First-principles data

MoC [P$\bar{6}$m2], copper-on-carbon substitution by r2SCAN -> partial charge on copper from Bader analysis -0.37 e, local magnetic moment on Cu 0.0 Bohr magnetons, relaxation volume ΔV$_{rel}$ 9.2 Å3, minimum Cu-Mo distance 2.32 Å, minimum Cu-C distance 2.80 Å
adsorbed Cl atom on the bare (110) surface of tungsten, 0.88 adsorbates per nm² by r²SCAN+rVV10 (remark: this method missed its lab check) -> adsorption energy E$_{ads}$ (negative = exothermic) -4.43 eV, E(adsorbate/surface) − E(surface) − ½E(Cl$_{2}$) -3.12 eV
hydroxylated monoclinic ZrO2(-111), with 4.5 bridging OH per nm², carrying the product of O-H* + RuCp2 → O-Ru(C5H5)* + CpH, reaction Ru(C5H5)* + H2 → RuH* + CpH, 1.33 nm² cell by r²SCAN+rVV10 (remark: not checked against measurements; the precursor's own reaction is doubtful) -> energy change of reaction from isolated reactants to adsorbed products 0.26 eV, energy of the separated products relative to the separated reactants 3.39 eV, desorption energy of the gaseous by-product 3.13 eV
SiO$_{2}$(101) (α-cristobalite, 4.9 single silanols/nm²), band of the torsion of CH3 bonded to C (one mode per cell) at the reacting site after the step O-H* + Mo(NtBu)2(NMe2)2 → O-Mo(NtBu)2(NMe2)* + HNMe2, computational cell 1.6 nm² in area by PBEsol (remark: such values missed their lab check in r2SCAN+rVV10; the product may have lower forms) -> harmonic frequency 272 cm-1
Pca2₁ ZrO$_{2}$ with 12.5% Y on cation sites, compensated by vacancies on 3.12% of O sites, coherently strained (111) film, +2% biaxial, disorder represented by one Zr$_{28}$Y$_{4}$O$_{62}$ quasirandom cell, single ferroelectric domain, 1-axis long, 3-axis parallel to the fluorite-referenced polarization by r²SCAN+rVV10 (remark: the polar phase is strongly distorted; a more distorted form of the stress-free polar phase is lower; functionals disagree widely) -> frozen-ion piezoelectric constant e33 0.50 C/m2, e33^int -0.57 C/m2
gas-phase reaction HfCp(NEt2)3 → HfCp(NEt2)2 + NEt2 by ωB97M(2)//PBE0-D3(BJ) (remark: not checked against measurements) -> BDE_298 379.1 kJ mol⁻¹
the gas-phase dissociative electron attachment e⁻ + RuCp(allyl)(CO) → Ru(allyl)(CO) + Cp⁻ by PBE0-D3(BJ)//ωB97X-D3(BJ) (remark: not checked against measurements) -> thermochemical threshold E$_{th}$(0 K) 2.47 eV
gas-phase reaction CH3CH2OH + Si(O)(OSiH3)3 → CH3CHOH + Si(OH)(OSiH3)3, second reactant: a molecular model of a non-bridging oxygen, which is an Si-O radical; surface modeled: silica by r²SCAN-D4//ωB97X-D3(BJ) (remark: not checked against measurements) -> enthalpy of reaction at 298 K -118.9 kJ mol⁻¹
Mo$_{3}$Al [Pm$\bar{3}$n], tungsten-on-aluminum substitution by r²SCAN + defect scattering theory (remark: not checked against measurements) -> dilute-limit defect resistivity per at.% 36.2 μΩ cm per at.%
Ta$_{2}$AlC [P6$_{3}$/mmc], hydrogen hopping between interstitial positions, in the (001) plane, along the overall fastest direction, excluding tunneling, 1 bar H$_{2}$ atmosphere, hypothetical dilute solution without compound formation by r²SCAN+rVV10 + harmonic transition-state theory on rescaled r²SCAN geometries and vibrations (remark: not checked against measurements) -> log10 P (permeability in atoms/m/s, T = 100 °C) 7.6, log10 P (permeability in atoms/m/s, T = 400 °C) 12.7, log10 P (permeability in atoms/m/s, T = 800 °C) 15.1
the reaction CHCHC* → C2H2* + C* on Pt(111) by rev-vdW-DF2 (remark: this method missed its lab check) -> activation barrier relative to the adsorbed reactant 1.31 eV
NH$_{2}$/NH-terminated amorphous Si$_{3}$N$_{4}$ (4.3 NH$_{2}$/nm², 4.3 NH/nm²), bis(ethylcyclopentadienyl)ruthenium adsorbed on a full inhibitor layer of butanoic acid (bound by nPrCOOH + NH2* → C4H7O2* + NH3; 4.3 per nm²), less one molecule per cell,, 1.16 nm² of surface per supercell by transition-state theory on optB88-vdW//r²SCAN+rVV10 (remark: not checked against measurements; one patch of a glass that a learned potential made; the slab has a lower form; with estimated vibrations) -> activation energy of non-dissociative desorption at 250 °C (Arrhenius) 0.90 eV, decadic logarithm of the molecular desorption rate constant in s⁻¹ at 150 °C 7.5, decadic logarithm of the molecular desorption rate constant in s⁻¹ at 250 °C 9.6, decadic logarithm of the molecular desorption rate constant in s⁻¹ at 350 °C 11.0